Calculated properties

- C5Hf2Nb2W in R3m, no. 160, ε_biax = +1.6% in the (0001) plane, all other strains zero: HSE06 calculated energy gap 0.0 eV
- MnB in Cmcm, +3% biaxial strain in the (001) plane: r2SCAN+SOC calculated energy gap 0.0 eV [measured: unstrained MnB (Pnma): band gap 0 eV (a metal, no gap)]
- InB3NP3 in Pm, at 12 GPa: r2SCAN calculated energy gap 0.0 eV
- Pt5Zn3 in Pbam, no. 55, cell parameters taken from Pt5Al3: HSE03 calculated energy gap 0.0 eV
- CaLaSe2 in P4/mmm, no. 123, ε_biax = +1.5% in the (001) plane: HSE06 calculated energy gap 0.0 eV
- AgO3Ta in Pm-3m, no. 221, cell parameters taken from KTaO3: HSE06 calculated energy gap 3.4 eV
- Mn2Sc in Fd-3m, no. 227, cell parameters taken from HoMn2: PBEsol+SOC calculated energy gap 0.0 eV
- Co4Ir3 in R3m, no. 160, under uniaxial strain of -1% in the [1-100] direction: HSEsol calculated energy gap 0.0 eV